First-principles data

Task: estimate the r2SCAN result for Ba4Sc3O10 [I4/mmm].
Answer: magnetic moment 0.18 μB per atom

Task: estimate the r2SCAN+rVV10 result for CrSeS [P2$_1$/m, monoclinic].
Answer: magnetic moment 0.75 μB per atom

Q: What does r2SCAN+rVV10 give for Pt3AlO8 [R-3m]?
A: The magnetic moment is 0.08 μB per atom.

Task: estimate the r2SCAN+rVV10 result for CrS$_2$ [R3m, rhombohedral].
Answer: magnetic moment 0.00 μB per atom